Simulation summary

With DFT (r2SCAN), we obtain for the neutral zinc vacancy (V_Zn) (next to 4 Ir, 1 Sr and 5 Zn) in SrIr₅Zn₇ (C2, monoclinic) (26-atom supercell) an average DOS within approximately ±0.4 eV of the Fermi level of 0.550 states/eV per atom.
With TM, we obtain for Pt4Cu2Al9 (P-1) an average DOS within approximately ±0.4 eV of the Fermi level of 0.219 states/eV per atom.
Calculations on neutral interstitial platinum (Ptᵢ) in SnPt₄Se₁₀ (P3̄m1, trigonal) (45-atom supercell) with TASK (remark: doubtful: the cells may differ in a second way, such as a distortion that only some of them made, so their differences needn't come from the stated change) yield an average DOS within approximately ±0.4 eV of the Fermi level of 0.164 states/eV per atom.
With HSE12s, we obtain for AuInBi (P3m1, trigonal) an average DOS within approximately ±0.4 eV of the Fermi level of 0.355 states/eV per atom.
With hybrid DFT (HSE06), we obtain for neutral carbon on the nitrogen site (C_N) (site 2 of 3) in Hf₂Mo₄CN₅ (C2, monoclinic) (36-atom supercell) an average DOS within approximately ±0.4 eV of the Fermi level of 0.273 states/eV per atom.
With TM, we obtain for the neutral arsenic vacancy (V_As) (site 2 of 2) in HfAs (R3m, rhombohedral) (28-atom supercell) an average DOS within approximately ±0.4 eV of the Fermi level of 0.365 states/eV per atom.
Calculations on the neutral molybdenum vacancy (V_Mo) in Ti₂MoSi₂ (P4/mbm, tetragonal) (40-atom supercell) with OFR2 yield an average DOS within approximately ±0.4 eV of the Fermi level of 0.517 states/eV per atom.
With DFT (LDA), we obtain for TiVInC (P63mc) an average DOS within approximately ±0.4 eV of the Fermi level of 0.563 states/eV per atom.
Calculations on LaZrTaN₃ (P2₁/m, monoclinic) with vdW-DF-cx yield an average DOS within approximately ±0.4 eV of the Fermi level of 0.326 states/eV per atom.
Calculations on Ba₂La₄As₃N₂ (I4/mmm, tetragonal) with r2SCAN+SOC yield an average DOS within approximately ±0.4 eV of the Fermi level of 0.255 states/eV per atom.
Calculations on a hafnium dopant on a vanadium site (Hf_V) in VMo₇ (R3̄m, rhombohedral) (sublattice concentration 1/4) with r2SCAN+SOC yield an average DOS within approximately ±0.4 eV of the Fermi level of 0.509 states/eV per atom.
Calculations on a lithium dopant on a copper site (Li_Cu) in PdCu₄Sb (F4̄3m, cubic) (sublattice concentration 1/16) with r2SCAN+rVV10 yield an average DOS within approximately ±0.4 eV of the Fermi level of 0.399 states/eV per atom.